According to r2SCAN+D3, a-Ge0.22Si0.14As0.19Te0.063S0.387 (remark: a learned potential made the glass) has a formation energy per atom of -0.230 eV atom⁻¹.

At the r2SCAN+D3 level, a-Ge0.3Si0.1Se0.228S0.372 (remark: a learned potential made the glass) shows a formation energy per atom of -0.314 eV atom⁻¹.

According to DFT (r2SCAN), a-Al0.55Ta0.45O1.95 (remark: a learned potential made the glass) has a formation energy per atom of -3.042 eV atom⁻¹.

According to DFT (r2SCAN), a-Si0.62Mg0.26La0.12O1.68 (remark: a learned potential made the glass) has a formation energy per atom of -3.018 eV atom⁻¹.

According to r2SCAN+D3, a-Ge0.115As0.34Se0.545 (remark: a learned potential made the glass) has a formation energy per atom of -0.0707 eV atom⁻¹.

At the r2SCAN+D3 level, amorphous As27Sb18Si13Te34.4Se7.6 (remark: a learned potential made the glass) shows a formation energy per atom of 0.0165 eV atom⁻¹.

At the DFT (r2SCAN) level, a-Al0.55Y0.21Ta0.15Si0.09O1.7 (remark: a learned potential made the glass) shows a formation energy per atom of -3.226 eV atom⁻¹.

At the DFT (r2SCAN) level, amorphous aluminum silicon lanthanum oxynitride (Si/(Al+Si+La) = 0.35, La/(Al+Si+La) = 0.15, N/(N+O) = 0.35) (remark: a learned potential made the glass) shows a formation energy per atom of -2.451 eV atom⁻¹.

At the r2SCAN+D3 level, a-As0.19Te0.486Se0.324 (remark: a learned potential made the glass) shows a formation energy per atom of 0.0686 eV atom⁻¹.

At the r2SCAN+D3 level, a-Ge0.115As0.24Sb0.23Te0.261S0.154 (remark: a learned potential made the glass) shows a formation energy per atom of 0.00428 eV atom⁻¹.

At the DFT (r2SCAN) level, amorphous Si76La15Al9 oxide (remark: a learned potential made the glass) shows a formation energy per atom of -3.043 eV atom⁻¹.

At the r2SCAN+D3 level, amorphous Sb13Ga11Ge8Se68 (remark: a learned potential made the glass) shows a formation energy per atom of -0.252 eV atom⁻¹.

According to r2SCAN+D3, a-Ge0.295As0.2Se0.505 (remark: a learned potential made the glass) has a formation energy per atom of -0.0988 eV atom⁻¹.

At the r2SCAN+D3 level, a-Ge0.115As0.37Sb0.1Se0.415 (remark: a learned potential made the glass) shows a formation energy per atom of -0.0452 eV atom⁻¹.

At the DFT (r2SCAN) level, amorphous Mg59.5Si40.5 oxide (remark: a learned potential made the glass) shows a formation energy per atom of -2.928 eV atom⁻¹.

According to DFT (r2SCAN), amorphous Sr54Si40Al6 oxide (remark: a learned potential made the glass) has a formation energy per atom of -3.181 eV atom⁻¹.

According to DFT (r2SCAN), a-Y0.35Sc0.29Si0.22Al0.14O1.61 (remark: a learned potential made the glass) has a formation energy per atom of -3.481 eV atom⁻¹.

According to r2SCAN+D3, a-Si0.17As0.11Sb0.1Te0.459S0.161 (remark: a learned potential made the glass) has a formation energy per atom of -0.107 eV atom⁻¹.

According to r2SCAN+D3, amorphous Sb20Si17As11Se52 (remark: a learned potential made the glass) has a formation energy per atom of -0.222 eV atom⁻¹.

According to DFT (r2SCAN), amorphous Al50Si30La20 oxide (remark: a learned potential made the glass) has a formation energy per atom of -3.217 eV atom⁻¹.

At the DFT (r2SCAN) level, amorphous silicon yttrium tantalum oxynitride (Y/(Si+Y+Ta) = 0.39, Ta/(Si+Y+Ta) = 0.22, N/(N+O) = 0.23) (remark: a learned potential made the glass) shows a formation energy per atom of -2.797 eV atom⁻¹.

At the DFT (r2SCAN) level, a-Al0.66La0.23Si0.11O1.55 (remark: a learned potential made the glass) shows a formation energy per atom of -3.256 eV atom⁻¹.

At the r2SCAN+D3 level, a-As0.44Te0.123Se0.437 (remark: a learned potential made the glass) shows a formation energy per atom of 0.0129 eV atom⁻¹.

According to r2SCAN+D3, a-As0.19Se0.81 (remark: a learned potential made the glass) has a formation energy per atom of 0.0387 eV atom⁻¹.